First-principles data

1. Be4B [P4/nmm]: r2SCAN absorptive part of the interband relative permittivity at 3 eV 12, absorptive part of the interband relative permittivity at 5 eV 12
2. AcRh3Sn2 [P6/mmm]: r2SCAN absorptive part of the interband relative permittivity at 3 eV 9.4, absorptive part of the interband relative permittivity at 5 eV 8.1
3. Pt4MgY2Ge3 [P-4m2]: r2SCAN absorptive part of the interband relative permittivity at 3 eV 11, absorptive part of the interband relative permittivity at 5 eV 7.1
4. Ti6TaIr5 [Cmmm]: r2SCAN absorptive part of the interband relative permittivity at 0.5 eV 53, absorptive part of the interband relative permittivity at 0.75 eV 46, absorptive part of the interband relative permittivity at 1 eV 44, absorptive part of the interband relative permittivity at 1.25 eV 42, absorptive part of the interband relative permittivity at 1.5 eV 39, absorptive part of the interband relative permittivity at 2 eV 34
5. GaSc6Se3S2 [C2/m]: r2SCAN absorptive part of the interband relative permittivity at 3 eV 4.7, absorptive part of the interband relative permittivity at 5 eV 7.1
6. Ir4NiW5 [P4/mmm]: r2SCAN absorptive part of the interband relative permittivity at 3 eV 23, absorptive part of the interband relative permittivity at 5 eV 15
7. Mo2VB2 [P4/mbm]: r2SCAN absorptive part of the interband relative permittivity at 3 eV 18, absorptive part of the interband relative permittivity at 5 eV 14
8. AuSmAs2 [Cmce]: r2SCAN absorptive part of the interband relative permittivity at 3 eV 17, absorptive part of the interband relative permittivity at 5 eV 8.3
9. AlRuSc4 [C2/c]: r2SCAN absorptive part of the interband relative permittivity at 0.5 eV 82, absorptive part of the interband relative permittivity at 0.75 eV 48, absorptive part of the interband relative permittivity at 1 eV 32, absorptive part of the interband relative permittivity at 1.25 eV 25, absorptive part of the interband relative permittivity at 1.5 eV 21, absorptive part of the interband relative permittivity at 2 eV 14
10. Rb2LaNb2O7 [Cmcm]: r2SCAN absorptive part of the interband relative permittivity at 0.5 eV 0.08, absorptive part of the interband relative permittivity at 0.75 eV 0.78, absorptive part of the interband relative permittivity at 1 eV 0.93, absorptive part of the interband relative permittivity at 1.25 eV 0.75, absorptive part of the interband relative permittivity at 1.5 eV 0.65, absorptive part of the interband relative permittivity at 2 eV 0.41
11. VTa4Si3 [I4/mcm]: r2SCAN absorptive part of the interband relative permittivity at 0.5 eV 75, absorptive part of the interband relative permittivity at 0.75 eV 47, absorptive part of the interband relative permittivity at 1 eV 37, absorptive part of the interband relative permittivity at 1.25 eV 28, absorptive part of the interband relative permittivity at 1.5 eV 26, absorptive part of the interband relative permittivity at 2 eV 26
12. Ga4Zn3IrSr2 [P-4m2]: r2SCAN absorptive part of the interband relative permittivity at 3 eV 10, absorptive part of the interband relative permittivity at 5 eV 6.1
13. MoNb3Ti [Cm]: r2SCAN absorptive part of the interband relative permittivity at 0.5 eV 176, absorptive part of the interband relative permittivity at 0.75 eV 92, absorptive part of the interband relative permittivity at 1 eV 49, absorptive part of the interband relative permittivity at 1.25 eV 28, absorptive part of the interband relative permittivity at 1.5 eV 23, absorptive part of the interband relative permittivity at 2 eV 22
14. BiCdSb [C2/m]: r2SCAN+rVV10 absorptive part of the interband relative permittivity at 0.5 eV 185, absorptive part of the interband relative permittivity at 0.75 eV 84, absorptive part of the interband relative permittivity at 1 eV 41, absorptive part of the interband relative permittivity at 1.25 eV 34, absorptive part of the interband relative permittivity at 1.5 eV 26, absorptive part of the interband relative permittivity at 2 eV 16
15. Ag8Al2Sn [C2/m]: r2SCAN absorptive part of the interband relative permittivity at 3 eV 8.0, absorptive part of the interband relative permittivity at 5 eV 3.8
16. Zn15Pd2Y2 [R-3m]: r2SCAN absorptive part of the interband relative permittivity at 3 eV 15, absorptive part of the interband relative permittivity at 5 eV 6.5
17. LaBa3Sb2O9 [P-3m1]: r2SCAN absorptive part of the interband relative permittivity at 3 eV 0.51, absorptive part of the interband relative permittivity at 5 eV 0.67
18. Sn7Ir3 [Im-3m]: r2SCAN absorptive part of the interband relative permittivity at 0.5 eV 16, absorptive part of the interband relative permittivity at 0.75 eV 14, absorptive part of the interband relative permittivity at 1 eV 21, absorptive part of the interband relative permittivity at 1.25 eV 28, absorptive part of the interband relative permittivity at 1.5 eV 24, absorptive part of the interband relative permittivity at 2 eV 20
19. KCuZrTeS2 [Cmcm]: r2SCAN+rVV10 absorptive part of the interband relative permittivity at 0.5 eV 0.72, absorptive part of the interband relative permittivity at 0.75 eV 0.62, absorptive part of the interband relative permittivity at 1 eV 1.8, absorptive part of the interband relative permittivity at 1.25 eV 1.6, absorptive part of the interband relative permittivity at 1.5 eV 2.0, absorptive part of the interband relative permittivity at 2 eV 7.9
20. ScPtGaAl [Cmc21]: r2SCAN absorptive part of the interband relative permittivity at 0.5 eV 43, absorptive part of the interband relative permittivity at 0.75 eV 29, absorptive part of the interband relative permittivity at 1 eV 25, absorptive part of the interband relative permittivity at 1.25 eV 23, absorptive part of the interband relative permittivity at 1.5 eV 29, absorptive part of the interband relative permittivity at 2 eV 20
21. LaNi4Sn12 [Im-3]: r2SCAN absorptive part of the interband relative permittivity at 0.5 eV 111, absorptive part of the interband relative permittivity at 0.75 eV 59, absorptive part of the interband relative permittivity at 1 eV 50, absorptive part of the interband relative permittivity at 1.25 eV 46, absorptive part of the interband relative permittivity at 1.5 eV 38, absorptive part of the interband relative permittivity at 2 eV 32
22. Sc2Mg2CuAuZn2 [P-4m2]: r2SCAN absorptive part of the interband relative permittivity at 0.5 eV 50, absorptive part of the interband relative permittivity at 0.75 eV 51, absorptive part of the interband relative permittivity at 1 eV 35, absorptive part of the interband relative permittivity at 1.25 eV 24, absorptive part of the interband relative permittivity at 1.5 eV 13, absorptive part of the interband relative permittivity at 2 eV 7.5
23. GaRhNiFe [F-43m]: r2SCAN absorptive part of the interband relative permittivity at 0.5 eV 40, absorptive part of the interband relative permittivity at 0.75 eV 16, absorptive part of the interband relative permittivity at 1 eV 10, absorptive part of the interband relative permittivity at 1.25 eV 8.1, absorptive part of the interband relative permittivity at 1.5 eV 12, absorptive part of the interband relative permittivity at 2 eV 22
24. GaIr5Hf2B2 [P4/mbm]: r2SCAN absorptive part of the interband relative permittivity at 0.5 eV 26, absorptive part of the interband relative permittivity at 0.75 eV 23, absorptive part of the interband relative permittivity at 1 eV 16, absorptive part of the interband relative permittivity at 1.25 eV 13, absorptive part of the interband relative permittivity at 1.5 eV 14, absorptive part of the interband relative permittivity at 2 eV 13